| compound | system | method | remark | Zn-Cl distance at the transition state (a bond that the reaction forms) [Å] | chlorine–hydrogen separation in the transition state for the bond that breaks [Å] | lower-bound value of the transition structure's imaginary frequency [cm^-1] |
|---|---|---|---|---|---|---|
| bare amorphous InGaZnO4 | etch step *ZnCl + HCl(g) → *ZnCl-Cl + H (on 1 O) (HCl splitting its H-Cl bond; once the site has reacted with 1 HCl), at a site with one Zn that starts bonded to O at 1.96, O at 1.97, O at 2.05 and Cl at 2.30 Å, 1.16 nm² cell | r2SCAN+rVV10 | one patch of a glass that a learned potential made; the reference surface relaxed to a lower form | 2.90 | 1.44 | 220 |